Calculated properties

ordered Y2Si0.5Ge0.5Te (P2/m), arsenic-on-tellurium substitution (site 1 of 2), 1 in 8
functional: LDA
density of states N(E) averaged over approximately EF ± 0.4 eV: 0.356 states/eV per atom

Sc2Se (P-3m1), Te substituting for Se, 1 in 9
functional: WC
density of states N(E) averaged over approximately EF ± 0.4 eV: 1.168 states/eV per atom

Al3Zn4La2Si (P-4m2)
functional: M06-SX
density of states N(E) averaged over approximately EF ± 0.4 eV: 0.208 states/eV per atom

TaWCr2 (Fm-3m), neutral Ta vacancy, 32-atom cell
functional: HSE
density of states N(E) averaged over approximately EF ± 0.4 eV: 0.498 states/eV per atom

AlTa3B8 (P6/mmm), neutral oxygen interstitial defect, 48-atom cell
functional: GGA-PBEsol
density of states N(E) averaged over approximately EF ± 0.4 eV: 0.228 states/eV per atom

Mo7Ni (Im-3m), Pt substituting for Ni, 1 in 4
functional: TM
density of states N(E) averaged over approximately EF ± 0.4 eV: 0.889 states/eV per atom

Cu5Ge (R32), neutral Ge vacancy, 24-atom cell
functional: SG4
density of states N(E) averaged over approximately EF ± 0.4 eV: 0.308 states/eV per atom

Au (R-3m), neutral O interstitial, 27-atom cell
functional: SOGGA
remark: doubtful
density of states N(E) averaged over approximately EF ± 0.4 eV: 0.272 states/eV per atom